Computed values

formula  case  method  on-site force constant of Ti along the softest direction [eV/Å²]  on-site force constant of Ti along the intermediate principal axis [eV/Å²]  largest eigenvalue of the on-site force-constant matrix of Ti [eV/Å²]
zincblende gallium monoarsenide  Ti atom occupying a Ga lattice site, neutral, 1 unpaired electron  r2SCAN  10.9  10.9  11.6